* Si-containing Σ = 17 (530)[001] symmetrical tilt boundary in BCC W, interstitial solute, 1.14×10¹⁴ atoms/cm²: r²SCAN shortest Si-W distance 2.35 Å, Bader charge of the Si solute -0.54 e, expansion normal to the boundary, relative to the clean one 0.15 Å